DFT results

- MnCo6 [C2/m, No. 12]: r²SCAN density of electronic states g(E) within roughly 0.2 eV on either side of the Fermi level 0.602 states/eV per atom, spin polarization near the Fermi level -54.23 %, largest local spin magnetic moment μ_spin 3.202 μB
- CsMnC3N3 [Fm-3m, No. 225]: r²SCAN density of electronic states g(E) within roughly 0.4 eV on either side of the Fermi level 0.212 states/eV per atom, spin polarization near the Fermi level -100 %, largest local spin magnetic moment μ_spin 1.488 μB
- CrAlF6 [P4/mmm, No. 123], P4/mmm-ordered, unlike-pair fraction 33%: SevenNet-0 (machine-learned potential) V/N 13.4 Å^3/atom
- VNi4S4 [I-42m]: PET-OMat-S (machine-learned potential) E_f -0.53 eV per atom